Simulation summary

r²SCAN run on cubic FeCo7 [No. 229] finished: maximum local magnetic moment = 3.00 Bohr magnetons, Js = 2.15 T, modulus of the electron spin polarization P(EF) = 69 %, energy gain of the FM state over the most stable alternative spin configuration = 187 meV per magnetic atom
r²SCAN run on antiperovskite Fe3PtN finished: maximum local magnetic moment = 2.66 Bohr magnetons, Js = 1.79 T, modulus of the electron spin polarization P(EF) = 71 %, energy gain of the FM state over the most stable alternative spin configuration = 94 meV per magnetic atom; vs observed: saturation moment per atom = 1.55 μB